Formula & Space group & System & Method & Remark & Mean NN distance [angstrom] & Minimum distance between any two atoms [angstrom] \\
\hline
(001)-oriented Cr2Fe surface & #69 & 11.9 Å thick & r²SCAN & doubtful: the cells may be in different spin or electronic states, so their differences needn't come from the stated change & 2.436 & 2.436 \\